Computed values

monoclinic KTiVCl6 (C2/c, no. 15) by r2SCAN+U+rVV10 shifted to the HSE06 gap -> 589 nm refractive index for polarization 4° off the c-axis 1.77, refractive index along the b axis at 589 nm 1.85, RI at 589 nm (almost normal to the bc plane) 1.93
tetragonal Ca2ScPd3 (P4/mmm, no. 123) by DFT-r2SCAN -> g(EF) 0.52 per eV per atom
CsKNbF6 (P-31c) by DFT-HSE06 -> computed energy gap 2.44 eV
hexagonal HfTi5 (P-62m, no. 189) by DFT-r2SCAN -> unscreened plasma frequency 3.30 eV, r.m.s. Fermi speed 2.95 ×10⁵ m/s, λ × ρ0 14.2 ×10⁻¹⁶ Ω m²